Formula; Space group; System; Theory; Remark; CBM effective mass [mₑ]; observed
Ga4TeSeS2; -; sheet, +4% biaxial strain in its plane; PBEsol; -; 0.18; -
orthorhombic tungsten molybdenum oxide (W2MoO9); #65; uniaxially strained by -1.5% along [010]; vdW-DF2; doubtful: the gap is so narrow that the bands may be inverted; 0.23; -
monoclinic sodium nickel titanium oxide (Na2NiTiO4); #10; under biaxial strain of -0.75% in the (100) plane; PBE; doubtful; 1.75; -
tetragonal LaSc2S4I; #123; -; PBE; -; 0.77; -
monoclinic Cd3S2Se; #8; biaxially strained by -2.25% in the (100) plane, cell otherwise fixed; PBEsol; -; 0.10; -
monoclinic copper gallium chloride (CuGaCl4); #10; -; PBE+D3(BJ); -; 0.68; -
InGaS2; P63mc; +3% biaxial strain in the (0001) plane, other dimensions held; PBE+D3(BJ); -; 0.14; -
AlBN2; R3; -; LDA; -; 0.47; -
PbSbS2Br; C2/m; -; r2SCAN+rVV10; -; 0.35; -
hexagonal PF5; #194; sheared by +6.75% between the [1-100] and [0001] axes; r2SCAN+D3(BJ); -; 0.69; -
β-quartz SiO2; -; -; r2SCAN; -; 0.52; SiO2 (amorphous): electron mass = 0.5 m_e (film, tunnelling effective mass, thermally grown thin oxide, Fowler-Nordheim tunnelling)
CdZnW2O8; P2; +1.6% uniaxial strain along [001], other dimensions held; PBE; -; 1.74; -
monoclinic ordered SrHf0.5Ti0.5O3; #12; -; vdW-DF-C09; -; 0.70; -
orthorhombic ordered LiGa0.5Al0.5O2; #20; -; PBE; -; 0.45; -
hexagonal scandium yttrium aluminum oxide (ScY2AlO6); #187; -; PBEsol; -; 0.88; -
orthorhombic yttrium aluminum indium nitride (YAl3InN5); #44; -; SCAN; -; 0.47; -
ordered PbS0.5Se0.5; -; ultrathin sheet, in-plane strain: +2%, biaxial; PBEsol; -; 0.16; -
monoclinic ordered In0.5Ga0.5As0.75Sb0.25; #6; -; mBJ; -; 0.05; -
ScSbSeTe2; -; ultrathin sheet; GLLB-SC; -; 0.31; -
orthorhombic Al3B5N8; #44; -; rev-vdW-DF2; -; 0.81; -
tetragonal strontium aluminum niobium oxide (Sr2AlNbO6); #123; -; r2SCAN; doubtful; 0.44; -
periclase (MgO); -; uniaxially strained by -1.5% along [110]; PBE; -; 0.34; -
trigonal tungsten molybdenum sulfide (WMo2S6); #156; uniaxially strained by +2% along [11-20]; GFN1-xTB (tight binding); doubtful: it relaxed to a cell whose proportions differ from the given one's by over 8%; 0.82; -
orthorhombic CsSnBr3; Pnma; -; PBEsol; doubtful; 0.65; -